First-principles data

Within r²SCAN, CdInI3 (cadmium indium iodide) in #63 is found to have a density of 5.40 g/cc, an E_compound − E_competing phases of 22 meV atom⁻¹ and a cohesive energy of the solid of 2.08 eV atom⁻¹.
Within r2SCAN+U, KTiO2 (potassium titanium oxide) in #122 is found to have a maximum altermagnetic spin splitting of 0.00 eV, a mean altermagnetic band splitting of 0.001 eV and an energy by which the lowest altermagnetic ordering is favored over its best non-AM competitor of 6.6 meV per magnetic atom.
the Cs-Na-Sn compound CsNaSn2 in #15 was studied in PBE, where its E_form equals -0.26 eV atom⁻¹.
NiVO4 in C2/c was studied in r2SCAN+U, where its density equals 4.30 g/cc.
Within r2SCAN+rVV10, BaGa2SnTe6 in P1 is found to have a total magnetic moment per atom of 0.00 μB per atom.
Within HSE06, the Li-Hf-Pd-Ga compound LiHfPdGa in #216 is found to have a total magnetic moment per atom of 0.00 μB per atom.
the La-Al compound La3Al in #62 was studied in r²SCAN, where its volume equals 31.8 Å3/atom.
Within r²SCAN, Zr6Fe14Co8Zn in R3m is found to have a volume of 13.8 Å3/atom.
Within HSE06, RaAc2O4 in Fd-3m is found to have an E_form of -3.09 eV atom⁻¹.
Within r²SCAN, the Na-Au-In compound Na2Au3In in #166 is found to have a total magnetic moment per atom of 0.00 μB per atom.
the Mn-Fe-Ga compound MnFe6Ga in #225 was studied in r²SCAN, where its total magnetic moment per atom equals 1.27 μB per atom.
VCl2 (vanadium chloride) in #227 was studied in constrained RPA (on PBEsol's bands without spin), where its cRPA Hubbard U for the frontier d bands equals 3.2 eV, its Hund's exchange JH of the frontier d bands from constrained RPA equals 0.40 eV, its cRPA U/W ratio of the frontier d bands equals 2.08 and its ratio (cost of electron transfer between two ions)/(orbital broadening by hopping) equals 2.61.